Computed values

When the gas-phase reaction Ir2Cl6 → 2 IrCl3 is calculated with ωB97M-V//PBE0-D3(BJ) (remark: not checked against measurements; an entropy counts only the lowest spin's states; spin-contaminated; a ground state's spin is unsure), the ΔH_diss(298 K) is 197.8 kJ mol⁻¹.
We ran CCSD(T)//PBE0-D3(BJ) on the gas-phase reaction [Mo(NH2)4]2 → 2 Mo(NH2)4 (remark: not checked against measurements; the program warned about an electronic state) and found that its enthalpy of dissociation at 298 K is 284.5 kJ mol⁻¹.